| Formula | Space group | Case | Theory | Result | measured |
|---|---|---|---|---|---|
| In2PtMg2Li | No. 22 | - | DFT (PBE) | ρ_calc 6.67 g cm⁻³; energy above the convex hull of competing phases 92 meV atom⁻¹; energy of cohesion 2.82 eV/atom; density of states at the Fermi level 0.41 per eV per atom | - |
| Sn4CeAs5 | No. 166 | - | r2SCAN meta-GGA | ρ_calc 6.61 g cm⁻³; energy above the convex hull of competing phases 55 meV atom⁻¹; energy of cohesion 3.49 eV/atom; density of states at the Fermi level 0.41 per eV per atom | - |
| Mo2Cs3Br9 | No. 160 | - | r2SCAN meta-GGA | ρ_calc 4.49 g cm⁻³; energy above the convex hull of competing phases 9 meV atom⁻¹; energy of cohesion 3.20 eV/atom | - |
| Tl2GeS3 | P-1 | - | r2SCAN+rVV10 | ρ_calc 6.06 g cm⁻³; energy above the convex hull of competing phases -7 meV atom⁻¹; energy of cohesion 3.50 eV/atom | density = 5.83 g/cm³ (triclinic, directly measured density) |
| BaOs2P2 | I4/mmm | - | DFT (PBE) | ρ_calc 9.47 g cm⁻³; energy above the convex hull of competing phases -107 meV atom⁻¹; energy of cohesion 5.82 eV/atom; density of states at the Fermi level 0.39 per eV per atom | - |
| MoLiF4 | No. 60 | - | r2SCAN+U | ρ_calc 4.32 g cm⁻³; energy above the convex hull of competing phases -10 meV atom⁻¹ | - |
| PdPtI4 | P42/m | - | optB86b-vdW | ρ_calc 6.52 g cm⁻³; energy above the convex hull of competing phases 79 meV atom⁻¹ | - |
| lead iodide hydroxide (Pb(OH)I) | No. 62 | - | r2SCAN meta-GGA | ρ_calc 6.59 g cm⁻³; energy above the convex hull of competing phases -33 meV atom⁻¹; energy of cohesion 3.36 eV/atom | density = 6.827 g/cm³ (iodolaurionite, single crystal, 288 K, specific gravity) |
| AlCsGe3O8 | No. 84 | - | r2SCAN+rVV10 | ρ_calc 5.94 g cm⁻³; energy above the convex hull of competing phases 50 meV atom⁻¹; energy of cohesion 5.22 eV/atom | - |
| lead(IV) fluoride (PbF4) | No. 139 | - | r2SCAN meta-GGA | ρ_calc 6.40 g cm⁻³; energy of cohesion 3.31 eV/atom | density = 6.7 g/cm³ (tetragonal, 298 K), cohesive energy = 3.02 eV per atom (heats of formation) |
| CsCoAlO4 | Pna21 | - | r2SCAN meta-GGA | ρ_calc 3.81 g cm⁻³; energy above the convex hull of competing phases 108 meV atom⁻¹; energy of cohesion 4.91 eV/atom | - |
| GaNbHfC | No. 156 | - | DFT (PBEsol) | ρ_calc 9.81 g cm⁻³; density of states at the Fermi level 0.37 per eV per atom | - |
| Cs2SnSb2 | Ibam | - | r2SCAN+rVV10 | ρ_calc 4.49 g cm⁻³; energy above the convex hull of competing phases -2 meV atom⁻¹; energy of cohesion 2.65 eV/atom | - |
| VHfF6 | No. 148 | - | r2SCAN+U | ρ_calc 4.42 g cm⁻³; energy above the convex hull of competing phases -1 meV atom⁻¹ | - |
| AlMn4V2Si | No. 123 | - | r2SCAN meta-GGA | ρ_calc 5.80 g cm⁻³; energy above the convex hull of competing phases 22 meV atom⁻¹; energy of cohesion 4.17 eV/atom; density of states at the Fermi level 0.29 per eV per atom | - |
| Os2Ce | No. 227 | - | r2SCAN meta-GGA | ρ_calc 15.81 g cm⁻³; energy above the convex hull of competing phases 15 meV atom⁻¹; energy of cohesion 6.96 eV/atom; density of states at the Fermi level 0.90 per eV per atom | - |
| L12 Co3Ti | No. 221 | no spin | r2SCAN meta-GGA | ρ_calc 8.41 g cm⁻³; energy of cohesion 4.77 eV/atom; density of states at the Fermi level 0.98 per eV per atom | - |
| VLi4Br6F | No. 119 | - | r2SCAN+rVV10 | ρ_calc 3.20 g cm⁻³; energy above the convex hull of competing phases 81 meV atom⁻¹; energy of cohesion 3.47 eV/atom | - |
| potassium hexafluorochromate(IV) (K2CrF6) | No. 186 | - | r2SCAN+rVV10 | ρ_calc 3.23 g cm⁻³; energy above the convex hull of competing phases 8 meV atom⁻¹; energy of cohesion 4.27 eV/atom | - |
| H2Cl2O5 | No. 11 | - | r2SCAN+D4 | ρ_calc 1.97 g cm⁻³; energy above the convex hull of competing phases 173 meV atom⁻¹ | - |
| Ba2Cu3P4 | Ibam | - | r2SCAN meta-GGA | ρ_calc 5.47 g cm⁻³; energy above the convex hull of competing phases -27 meV atom⁻¹; energy of cohesion 3.99 eV/atom; density of states at the Fermi level 0.28 per eV per atom | - |
| MnP-type iron(III) phosphide | - | - | r2SCAN meta-GGA | ρ_calc 6.36 g cm⁻³; energy above the convex hull of competing phases -74 meV atom⁻¹; energy of cohesion 4.47 eV/atom; density of states at the Fermi level 0.10 per eV per atom | density = 6.07 g/cm³ (MnP type, 298 K) |
| MoK2Br6 | No. 128 | - | r2SCAN+rVV10 | ρ_calc 3.99 g cm⁻³; energy above the convex hull of competing phases -54 meV atom⁻¹; energy of cohesion 3.16 eV/atom | - |
| WOsLiO6 | No. 113 | - | r2SCAN meta-GGA | ρ_calc 8.13 g cm⁻³; energy above the convex hull of competing phases 32 meV atom⁻¹; energy of cohesion 5.71 eV/atom | - |